isolated Au adatom on Al(111) under 1.5% biaxial compressive strain; r2SCAN+rVV10; shortest interatomic distance to Al at the equilibrium adsorption site (lowest in energy) 2.49 Å; Δz from the clean surface's topmost atom, at the most stable binding site 1.81 Å; adatom local spin magnetic moment, magnitude, by Hirshfeld analysis at the energetically most favourable site 0.00 μB; E_hcp − E_fcc 0.036 eV